formula & theory & remark & base-10 logarithm of the forward reaction rate constant in s⁻¹ at 200 °C & base-10 logarithm of the forward reaction rate constant in s⁻¹ at 300 °C & base-10 logarithm of the forward reaction rate constant in s⁻¹ at 400 °C & log10 of the reverse rate constant in s⁻¹ at 300 °C, per site at unit coverages \\
\hline
elementary step CH$_{3}$C(C)(CH$_{3}$)NH$_{2}$* + * → CH$_{3}$C(C)CH$_{3}$* + NH$_{2}$* on Mo(110) & harmonic transition-state theory on optB88-vdW//rev-vdW-DF2 & the same calculation in rev-vdW-DF2 missed its lab check on barriers & 7.5 & 8.5 & 9.3 & 0.8 \\